First-principles data

GFN1-xTB (tight binding) run on Si2CGe (Fmm2), -1.6% uniaxial strain along [001] finished: near-Fermi-level density of states (DOS, window half-width ≈ 0.2 eV) = 0.083 states/eV per atom, strain-induced change in total energy = 1.785 meV atom⁻¹, uniaxial normal stress (compression negative) = -1.993 GPa
PBEsol run on In2S2Se (No. 44) finished: cell volume per atom = 26.6 Å³ per atom